formula; symmetry; system; theory; remark; density of states within about 0.2 eV of the Fermi level [states/eV per atom]
YTaN2 (10-10) surface; R-3m; 3.7 Å thick layer; hybrid DFT (HSE06); doubtful; 0.242